At the r2SCAN+U level, CsF₆IrNi (space group Imma, orthorhombic) shows a magnitude of the Ni spin magnetic moment with spin-orbit coupling of 1.73 μ_B.

At the DFT-r2SCAN level, Ag3NbO4 (space group C2/c) shows a bulk modulus K of 59 GPa.